Simulation summary

Compound  Space group  System  Theory  Remark  min. Au-Sn distance at max. stress (neighbors defined at zero strain) [angstrom]  Largest separation of initially neighbouring gold and tin atoms at the highest stress reached [angstrom]  Shortest Au–Au bond length at peak stress among bonds present in the unstrained crystal [angstrom]  d_max(Au–Au) at peak stress over the neighbour pairs of the undeformed lattice [angstrom]
hexagonal Au-Sn compound AuSn  P6₃/mmc, No. 194  structure type NiAs, shear plane (0001), shear direction [21̄1̄0], other σij = 0  DFT (r2SCAN)  past the first instability in r2SCAN  2.73  3.19  2.97  2.97